Computed values

r2SCAN on r2SCAN+rVV10 geometries gives a C atom (in a molecule with no bond to the surface; bonded to 2 H, N and C; one of 4 alike) of intact adsorbed SiH2(NEt2)2 on hydroxylated α-Al₂O₃ (0001) facet with bridge-bonded OH at a surface concentration of 15.3/nm² (coverage 0.73 per nm²) a Bader charge of C (ground state) of 0.38 e, a Bader charge of C (with the core hole, counting its charge) of -0.75 e, an adsorbate's gain of Bader electrons with the core hole (which overstates the charge transfer) of 0.06 and a range of the initial-state C 1s shifts over the like atoms (highest less lowest) of 0.08 eV.
r2SCAN on r2SCAN+rVV10 geometries predicts that a C atom (in C2H6In; bonded to 3 H and In; one of 2 alike) of reacted InMe3 (split into C2H6In (on O) and CH3 (on Ge)) on Ge(100)-(2×1) with every dimer capped by one OH and one H, the OH groups aligned on one side of the row (coverage 0.78 per nm²) (remark: other products may be lower) has a Bader charge of C (ground state) of -0.31 e, a Bader charge of C (with the core hole, counting its charge) of -1.21 e, an adsorbate's gain of Bader electrons with the core hole (which overstates the charge transfer) of 0.16 and a range of the initial-state C 1s shifts over the like atoms (highest less lowest) of 0.17 eV.
r2SCAN on r2SCAN+rVV10 geometries predicts that a C atom (in C5H12CuNO; bonded to 3 H and N; 2.8 Å above the adsorbate-free surface's top heavy atom) of the adsorbed product of the step O-H* + Cu(dmap)2 → O-Cu(dmap)* + Hdmap (dmap = 1-dimethylamino-2-propoxo) on OH-terminated α-cristobalite SiO₂(101) bearing 4.9 single Si–OH groups per square nanometer (coverage 0.61 per nm²) (remark: the product may have lower forms) has a Bader charge of C (ground state) of 0.29 e, a Bader charge of C (with the core hole, counting its charge) of -0.79 e and an adsorbate's gain of Bader electrons with the core hole (which overstates the charge transfer) of 0.11.
r2SCAN on r2SCAN+rVV10 geometries gives a C atom (in a molecule with no bond to the surface; bonded to 3 H and In; one of 3 alike) of intact adsorbed InMe3 on H/Ru(0001) (1 ML, fcc hollow) (coverage 0.99 per nm²) a Bader charge of C (ground state) of -0.41 e, a Bader charge of C (with the core hole, counting its charge) of -1.20 e and an adsorbate's gain of Bader electrons with the core hole (which overstates the charge transfer) of 0.28.
r2SCAN on r2SCAN+rVV10 geometries gives a C atom (bonded to 3 H and N; C-N 1.45 Å; one of 4 alike) of intact adsorbed Hf(NMe2)4 on hydroxylated wurtzite ZnO(0001) (5.6 bridging OH/nm²) (coverage 0.92 per nm²) (remark: the slab has an unscreened polarization field; a bond of the surface opens) a Bader charge of C (ground state) of 0.35 e, a Bader charge of C (with the core hole, counting its charge) of -0.75 e, an adsorbate's gain of Bader electrons with the core hole (which overstates the charge transfer) of 0.17 and a range of the initial-state C 1s shifts over the like atoms (highest less lowest) of 0.12 eV.
r2SCAN on r2SCAN+rVV10 geometries gives a C atom (in C4H10N; bonded to 3 H and C; one of 2 alike) of the adsorbed product of the step SiH2(NEt2)2 → SiH2(NEt2)* + NEt2* on clean m-HfO₂(-111) (coverage 0.76 per nm²) (remark: the product may have lower forms) a Bader charge of C (ground state) of 0.03 e, a Bader charge of C (with the core hole, counting its charge) of -1.08 e, an adsorbate's gain of Bader electrons with the core hole (which overstates the charge transfer) of 0.17 and a range of the initial-state C 1s shifts over the like atoms (highest less lowest) of 0.07 eV.
r2SCAN on r2SCAN+rVV10 geometries predicts that a C atom (in C5H2F6O2; bonded to 3 F and C; C-F 1.33 to 1.36 Å, C-C 1.54 Å) of reacted hexafluoroacetylacetone (enol) (inserted into a surface Si-Si bond) on F-terminated Si(100)-(2×1) (one F per dimer atom) (coverage 0.85 per nm²) (remark: other products may be lower) has a Bader charge of C (ground state) of 1.85 e, a Bader charge of C (with the core hole, counting its charge) of 0.89 e and an adsorbate's gain of Bader electrons with the core hole (which overstates the charge transfer) of 0.22.
r2SCAN on r2SCAN+rVV10 geometries predicts that a C atom (bonded to 3 H and C; one of 4 alike) of intact adsorbed Hf(NEtMe)4 on clean W(110) (coverage 0.67 per nm²) (remark: the hole is probably overscreened in this small cell; a charge-transfer final state, so the main line may lie higher) has a Bader charge of C (with the core hole, counting its charge) of -1.09 e and an adsorbate's gain of Bader electrons with the core hole (which overstates the charge transfer) of 0.55.
r2SCAN on r2SCAN+rVV10 geometries gives a C atom (in C2H3O2; bonded to 3 H and C) of the adsorbed product of the step OH* + AcOH → OAc* + H2O on hydroxyl-terminated beta-Ga₂O₃ (010) surface carrying 5.8 OH/nm² at terminal sites and 5.8 OH/nm² at bridging sites (coverage 0.73 per nm²) (remark: the product may have lower forms) a Bader charge of C (ground state) of 0.01 e, a Bader charge of C (with the core hole, counting its charge) of -1.14 e and an adsorbate's gain of Bader electrons with the core hole (which overstates the charge transfer) of 0.12.
r2SCAN gives a P–Sc defect pair (PC–ScSi) in 4H-SiC [#186] (4H polytype, charge 0, on the C site with 4 Si at 1.89 Å and the Si site with 4 C at 1.88 to 1.89 Å) a Bader charge of C (mean over 3 atoms 2.4 Å from the defect's centre) of -2.62 e, a Bader charge of Si (mean over 3 atoms 2.8 Å from the defect's centre) of 2.65 e, a Bader charge of C (mean over 4 atoms 3.4 Å from the defect's centre) of -2.74 e, a Bader charge of C (one atom 3.6 Å from the defect's centre) of -2.65 e, a Bader charge of Si (mean over 3 atoms 3.6 Å from the defect's centre) of 2.71 e and a Bader charge of Si (one atom 4.5 Å from the defect's centre) of 2.72 e.
r2SCAN on r2SCAN+rVV10 geometries gives a C atom (in C5H4N; bonded to H, N and C) of reacted pyridine (split into C5H4N (on O and Pt) and H (on Pt)) on (2×2)-O_fcc/Pt(111) at θ_O = 0.25 (coverage 0.94 per nm²) (remark: other products may be lower) a Bader charge of C (ground state) of 0.42 e, a Bader charge of C (with the core hole, counting its charge) of -0.75 e and an adsorbate's gain of Bader electrons with the core hole (which overstates the charge transfer) of 0.61.
r2SCAN on r2SCAN+rVV10 geometries predicts that a C atom (bonded to 2 H and 2 C; one of 2 alike) of intact adsorbed trimethyl(pyrrolidino)silane on (001)-oriented anatase TiO₂ after surface hydroxylation (4.7 × 10¹⁴ terminal OH groups/cm²) (coverage 0.78 per nm²) (remark: the real surface's full reconstruction is left out; at best metastable, as a reacted form is lower) has a Bader charge of C (ground state) of 0.07 e, a Bader charge of C (with the core hole, counting its charge) of -1.06 e, an adsorbate's gain of Bader electrons with the core hole (which overstates the charge transfer) of 0.11 and a range of the initial-state C 1s shifts over the like atoms (highest less lowest) of 0.09 eV.
r2SCAN on r2SCAN+rVV10 geometries gives a C atom (in C3H5O2; bonded to 2 O and C) of reacted EtCOOH (split into C3H5O2 (on Zr) and H (on O)) on clean m-ZrO₂(-111) (coverage 0.75 per nm²) (remark: other products may be lower) a Bader charge of C (ground state) of 1.61 e.
r2SCAN on r2SCAN+rVV10 geometries predicts that a surface C atom (bonded to 3 C, and to O of the adsorbate; 0.1 Å above the adsorbate-free surface's top heavy atom) beside intact adsorbed MoO2Cl2 on bare diamond(100), with symmetric dimers (2×1) (coverage 0.99 per nm²) (remark: partly dissociated, with a bond stretched by over 18%) has a Bader charge of C (ground state) of 0.57 e and a Bader charge of C (with the core hole, counting its charge) of -0.41 e.
r2SCAN on r2SCAN+rVV10 geometries predicts that a C atom (bonded to H, C and 2 Co) of intact adsorbed dicobalt hexacarbonyl tert-butylacetylene on clean, distorted cubic TaN(100) surface (coverage 0.65 per nm²) (remark: the thin slab distorts; the surface is metastable, as it has a lower form; a lower magnetic state wasn't used; partly dissociated, with a bond stretched by over 18%) has a Bader charge of C (ground state) of -0.30 e, a Bader charge of C (with the core hole, counting its charge) of -1.25 e and an adsorbate's gain of Bader electrons with the core hole (which overstates the charge transfer) of 0.81.
r2SCAN on r2SCAN+rVV10 geometries gives a C atom (bonded to 3 H and C; one of 4 alike) of intact adsorbed Hf(NEtMe)4 on clean Cu(111) (coverage 0.67 per nm²) a Bader charge of C (ground state) of 0.01 e and a range of the initial-state C 1s shifts over the like atoms (highest less lowest) of 0.15 eV.
r2SCAN on r2SCAN+rVV10 geometries predicts that a C atom (in C5HF6O2; bonded to 3 F and C; one of 2 alike) of reacted hexafluoroacetylacetone (enol) (split into C5HF6O2 (on Mg) and H (on O)) on clean (100) surface of MgO (coverage 0.71 per nm²) (remark: other products may be lower) has a Bader charge of C (ground state) of 1.81 e.
r2SCAN on r2SCAN+rVV10 geometries gives a C atom (bonded to 3 H and N; one of 6 alike) of intact adsorbed HfCp(NMe2)3 on bare Cu2O(111) (coverage 0.81 per nm²) (remark: another termination may be more stable; the surface is metastable, as it has a lower form; partly dissociated, with a bond stretched by over 18%) a Bader charge of C (ground state) of 0.30 e, a Bader charge of C (with the core hole, counting its charge) of -0.81 e, an adsorbate's gain of Bader electrons with the core hole (which overstates the charge transfer) of 0.19 and a range of the initial-state C 1s shifts over the like atoms (highest less lowest) of 0.33 eV.
r2SCAN on r2SCAN+rVV10 geometries predicts that a C atom (in C6H18N3Ta; bonded to 3 H and N; one of 6 alike) of the adsorbed product of the step O-H* + O-Ta(NMe2)4* → (O)2Ta(NMe2)3* + HNMe2 (earlier: Ta(NMe2)5 binds at O-H and loses NMe2 as HNMe2) on amorphous Ta2O5 with 4.7 OH per nm² (coverage 0.79 per nm²) (remark: one small patch, and a learned potential made the glass; the surface is metastable, as it has a lower form; the product may have lower forms) has a Bader charge of C (ground state) of 0.34 e, a Bader charge of C (with the core hole, counting its charge) of -0.72 e, an adsorbate's gain of Bader electrons with the core hole (which overstates the charge transfer) of 0.11 and a range of the initial-state C 1s shifts over the like atoms (highest less lowest) of 0.76 eV.
r2SCAN on r2SCAN+rVV10 geometries predicts that a C atom (bonded to 3 H and C) of intact adsorbed EtOH on bare zinc-blende ZnS(110) (coverage 0.82 per nm²) has a Bader charge of C (ground state) of 0.05 e, a Bader charge of C (with the core hole, counting its charge) of -1.14 e and an adsorbate's gain of Bader electrons with the core hole (which overstates the charge transfer) of 0.10.
r2SCAN on r2SCAN+rVV10 geometries gives a C atom (bonded to H, 2 C and Ru; one of 3 alike) of intact adsorbed (benzene)(1,3-cyclohexadiene)ruthenium on clean Mo(110) (coverage 0.89 per nm²) (remark: partly dissociated, with a bond stretched by over 18%; a charge-transfer final state, so the main line may lie higher) a Bader charge of C (with the core hole, counting its charge) of -1.19 e and an adsorbate's gain of Bader electrons with the core hole (which overstates the charge transfer) of 0.89.
r2SCAN on r2SCAN+rVV10 geometries predicts that a C atom (bonded to H, N and C, and to Pd of the surface; one of 2 alike) of intact adsorbed pyridine on clean Pd(111) (coverage 0.95 per nm²) has a Bader charge of C (ground state) of 0.45 e, a Bader charge of C (with the core hole, counting its charge) of -0.76 e and an adsorbate's gain of Bader electrons with the core hole (which overstates the charge transfer) of 0.82.
r2SCAN on r2SCAN+rVV10 geometries predicts that a C atom (bonded to H, O and 2 C) of intact adsorbed AlMe2(OiPr) on TiN(111), with a full layer of NH in the places of the next N (coverage 1.08 per nm²) (remark: an idealized termination) has a Bader charge of C (ground state) of 0.60 e.
r2SCAN on r2SCAN+rVV10 geometries predicts that a C atom (bonded to 3 H and C; one of 3 alike) of intact adsorbed NEt3 on bare Co(0001) (coverage 1.19 per nm²) has a Bader charge of C (ground state) of 0.01 e and a range of the initial-state C 1s shifts over the like atoms (highest less lowest) of 0.14 eV.